Task: estimate the rev-vdW-DF2 result for an ordered monolayer of the carboxylic acid C12H24O2 (R-COOH → RCOO* + ½ H2, R = undecyl) on bare Ni(111) (5.5 molecules per nm², 2 per cell) (remark: not checked against measurements; uncertain by about 0.2 μB).
Answer: change in the ferromagnetic slab's spin moment on coating 0.2 μB per molecule

Task: estimate the BEEF-vdW on rev-vdW-DF2 geometries result for an ordered monolayer of the carboxylic acid C11H5F17O2 (R-COOH → RCOO* + ½ H2, R = 1H,1H,2H,2H-perfluorodecyl) on clean cobalt (0001) surface (2-molecule cell, 3.81 molecules/nm²) (remark: not checked against measurements; uncertain by about 0.2 μB).
Answer: change in the ferromagnetic slab's spin moment on coating -0.1 μB per molecule